Computed values

According to PBEsol, Sc2InAl2N5 (scandium indium aluminum nitride) (space group I4/mmm) (uniaxial [001] strain of +2%) has a mean ε_trans of -0.488 %.
According to r2SCAN+rVV10, FeI2 (space group P-3m1) (-1% uniaxial strain along [11-20]) has a mean ε_trans of 0.234 %.
According to PBEsol, InGaNAs (space group P3m1) (+1% uniaxial strain along [0001]) has a mean ε_trans of -0.212 %.
At the PBEsol level, MgZnSi2O6 (space group R3) (uniaxial [11-20] strain of -1.2%) shows a mean ε_trans of 0.324 %.
At the PBE level, Na6SbBi (space group P-6m2) (uniaxial [1-100] strain of -0.5%) shows a mean ε_trans of 0.113 %.
At the PBEsol level, Ni8CO (space group P4/mmm) (+2% uniaxial strain along [001]) shows a mean ε_trans of -0.489 %.
At the PBE level, chalcopyrite MgSiN2 (uniaxial [110] strain of -0.75%) shows a mean ε_trans of 0.267 %.
According to PBEsol, Co6ZrSiGe5 (space group P-6m2) (uniaxial [1-100] strain of +1.5%) has a mean ε_trans of -0.315 %.
At the PBEsol level, Pb2TiNbO6 (lead titanium niobium oxide) (space group P4/mmm) (uniaxial [110] strain of -3%) shows a mean ε_trans of 1.080 %.
At the PBEsol level, GeSb2Te4 (space group R-3m) (uniaxial [1-100] strain of -1%) shows a mean ε_trans of 0.360 %.
According to PBE, HfZr3O8 (hafnium zirconium oxide) (space group P-4m2) (uniaxial [001] strain of +1.2%) has a mean ε_trans of -0.118 %.
According to PBEsol, LiInHf2O6 (lithium indium hafnium oxide) (space group R3) (uniaxial [0001] strain of -1%) has a mean ε_trans of 0.182 %.
According to r2SCAN, palladosilicide (Pd2Si) (uniaxial [1-100] strain of -1.2%) has a mean ε_trans of 0.557 %.
At the PBEsol level, Pb2RuTaO6 (lead ruthenium tantalum oxide) (space group P4/mmm) (uniaxial [001] strain of +2%) shows a mean ε_trans of -0.394 %.
According to PBE, Ni2H (nickel hydride) (space group R-3m) (uniaxial [0001] strain of -0.5%) has a mean ε_trans of 0.152 %.
According to r2SCAN, In2Ga2P3As (space group R3m) (uniaxial [0001] strain of -3%) has a mean ε_trans of 0.706 %.
According to PBE, Ti3VO8 (titanium vanadium oxide) (space group P-4m2) (uniaxial [001] strain of -1.6%) has a mean ε_trans of 0.449 %.
At the PBEsol level, Mn3ZnF8 (manganese zinc fluoride) (space group P-42m) (uniaxial [001] strain of -2.4%) shows a mean ε_trans of 0.779 %.
At the r2SCAN level, ScInN2 (scandium indium nitride) (space group P4/mmm) (uniaxial [110] strain of -1%) shows a mean ε_trans of 0.293 %.
At the PBE+D3(BJ) level, In2SeS (space group R3m) (-0.75% uniaxial strain along [0001]) shows a mean ε_trans of 0.126 %.
At the PBE level, CdZn3S2Se2 (space group P3m1) (+1.2% uniaxial strain along [1-100]) shows a mean ε_trans of -0.339 %.
At the r2SCAN+D3(BJ) level, MoSTe (space group R3m) (uniaxial [1-100] strain of -1%) shows a mean ε_trans of 0.222 %.
According to PBE, Co3NiSi8 (cobalt nickel silicide) (space group R-3m) (uniaxial [1-100] strain of -3%) has a mean ε_trans of 0.988 %.
At the PBE level, karelianite (V2O3) (uniaxial [0001] strain of -1.5%) shows a mean ε_trans of 0.578 %.
At the PBEsol level, the Ru-Fe-Ni compound RuFe2Ni (space group P4/mmm) (uniaxial [001] strain of +2%) shows a mean ε_trans of -0.678 %.
According to PBEsol, KLaTi2O6 (potassium lanthanum titanium oxide) (space group I-42m) (uniaxial [001] strain of +1%) has a mean ε_trans of -0.290 %.
At the r2SCAN level, MgZn4S5 (magnesium zinc sulfide) (space group R3m) (uniaxial [11-20] strain of -2.4%) shows a mean ε_trans of 0.691 %.
At the PBE level, W3MoO12 (tungsten molybdenum oxide) (space group P4) (uniaxial [001] strain of -3%) shows a mean ε_trans of 0.555 %.
According to PBE, TiWN (titanium tungsten nitride) (space group P3m1) (uniaxial [0001] strain of -3%) has a mean ε_trans of 0.946 %.
At the PBE level, HfO2 (space group P42/nmc) (-1% uniaxial strain along [001]) shows a mean ε_trans of 0.100 %.
At the PBE level, MgS (magnesium sulfide) (space group P63mc) (uniaxial [1-100] strain of -0.5%) shows a mean ε_trans of 0.170 %.
At the PBE+D3(BJ) level, NbWS2Te2 (space group P3m1) (uniaxial [11-20] strain of -1.5%) shows a mean ε_trans of 0.274 %.